Calculated properties

Calculations on Ga4B2As5Sb in P3m1 with LDA yield a theoretical band gap E_g of 0.00 eV.
With vdW-DF3-opt1, we obtain for Ba2Cl3Br in P-3m1 a theoretical band gap E_g of 3.63 eV.
Calculations on Zr2VSb in P4/mmm with PBEsol yield a theoretical band gap E_g of 0.00 eV.
Calculations on Y3Au2Ag3 in P-62m (+3% [11-20] uniaxial strain, lateral dimensions fixed) with MS-PBEl yield a theoretical band gap E_g of 0.00 eV.
With HSE06+D3, we obtain for TiSn2PtSe8 in P2/m a theoretical band gap E_g of 0.65 eV.
With LDA, we obtain for Zr2TiSn2Se10 in P3m1 (-1.6% axial strain in the [1-100] direction) a theoretical band gap E_g of 0.00 eV.
With AM05, we obtain for SnSiO4 in P312 (+3% equibiaxial strain in (0001)) a theoretical band gap E_g of 2.09 eV.
Calculations on PtBr2I2 in Cmmm with vdW-DF-cx yield a theoretical band gap E_g of 0.18 eV.
With HSE06, we obtain for Sb5AlN3As3 in P3m1 a theoretical band gap E_g of 0.00 eV.
With rSCAN, we obtain for Pb3CdSSe3 in P4mm (remark: doubtful: the gap is so narrow that the bands may be crossed or inverted) a theoretical band gap E_g of 0.12 eV.
Calculations on Zn4AlGaO7 in P6_3/mmc (+1.5% equibiaxial strain in (0001)) with LC-ωPBE yield a theoretical band gap E_g of 8.75 eV.
Calculations on PbZnOTe in P6_3mc with DD-r²SCANH yield a theoretical band gap E_g of 1.97 eV.